Computed values

GaAl7N8 in Cm, substitutional Nb impurity at the Al site, an ordered alloy, on the 4b site with 4 N neighbours at a mean 1.89 Å / DFT (r2SCAN) (remark: the spin is unsure) / local moment on the Nb atom (charge -1, in its PAW sphere) 1.59 μB